First-principles data

r2SCAN+rVV10 with HSE06 band edges run on Al2O3 (0001) [R-3c]/ZnTe (110) [F-43m] heterojunction finished: valence band lineup (Al2O3 measured from ZnTe) = -3.17 eV, conduction band lineup (Al2O3 measured from ZnTe) = 2.99 eV
r2SCAN with HSE06 band edges run on NiGa on InAlP2(001) (remark: this method failed a lab check: a barrier's change between two contacts on one III–V crystal; this method failed a lab check: a barrier's change between two nitrides or other such compounds on Si or Ge) finished: n-type Schottky barrier height = 1.22 eV, p-type Schottky barrier height = 1.01 eV
r2SCAN+rVV10 with HSE06 band edges run on monolayer WSSe (Se side down) on Rh(110) (remark: this method failed a lab check: a barrier's change between two contacts, against spectra) finished: n-type Schottky barrier height = 1.07 eV, p-type Schottky barrier height = 0.858 eV
r2SCAN+rVV10 with HSE06 band edges run on ML SnO on a Pt (111) electrode (remark: the sheet didn't stay whole; this method failed a lab check: a barrier's change between two contacts, against spectra) finished: n-type Schottky barrier height = 1.75 eV, p-type Schottky barrier height = 2.24 eV